YScO2Se in P3m1
functional: DFT (r2SCAN)
bulk modulus B_0: 125 GPa

double perovskite Sr2AlTaO6, temperature: 300
functional: DFT (r2SCAN)
lattice thermal conductivity κ_L in the c direction at 300 K from the phonon BTE with the r2SCAN functional: 9.27 W m⁻¹ K⁻¹

La2MnHfO6 in #14, temperature: 300
functional: Boltzmann equation in the hybrid HSE06
phonon ⟨Γ/ω⟩ at 300 K (HSE06, BTE): 3.89 %
ratio of coherences' conductivity κ_C to total lattice thermal conductivity at 300 K (Boltzmann equation, HSE06): 17.44 %

Hf5MoAl2 in #166
functional: DFT (r2SCAN)
elastic shear modulus: 41 GPa
E: 112 GPa

Ca7Pb6La2Ge6Si3O34 in #174
functional: a fit to the RPA's screening (on r²SCAN's bands)
inverse range of the dielectric screening: 1.31 Å⁻¹

Mg3As2 in #43
functional: DD-r²SCANH with spin-orbit coupling
DD-r2SCANH minimum direct gap minus fundamental gap: 0.00 eV

Sc2TaCo3 in #65
functional: DFT (r2SCAN)
maximum local magnetic moment: 1.35 μB
magnetization: 0.28 T
magnitude of the spin polarization at the Fermi level: 60 %
energy of the lowest non-ferromagnetic order relative to the ferromagnetic state: 69 meV per magnetic atom

ThB12 in #225, (3 3 1)-oriented surface
functional: DFT (r2SCAN)
WF: 3.68 eV

(NO)(BF4) in P212121, element: O
functional: BSE on r²SCAN
Bethe-Salpeter exciton binding energy E_b of the first O 1s absorption peak: 7.5 eV
O K-edge linear dichroism: 12.86 Mb

HfTa6O12 in #44, wavelength: 555, thickness: 200
functional: r²SCAN, for the best-conducting or the mean polarisation
remark: above a zero of ε1 at 0.82 eV that is too damped to count
E_pl of the lowest plasmon mode (best-conducting or average polarization): 14.72 eV

Nb5Zn2Si in I4/mcm
functional: DFT (r2SCAN)
average volume per atom: 16.4 Å³/atom

Ca4HfN4 in Cmcm
functional: DFT (r2SCAN)
E_f: -1.19 eV/atom